Crystal & Space group & Case & Theory & Electron affinity [eV] & experiment \\
\hline
wurtzite AlN & P63mc & (10-10) surface, 8.1 Å film & RPBE & 2.93 & AlN (wurtzite, P63mc): electron affinity 1.9 eV (298 K) \\